Q: What does DFT-PBEsol give for diffusion of the interstitial B along the Σ5 (210)[001] symmetric tilt grain boundary in L12 Al3Sc (remark: not checked against measurements)?
A: The defect segregation energy, E_seg, from the Al₃Sc bulk to the boundary (negative for attraction) is -0.96 eV.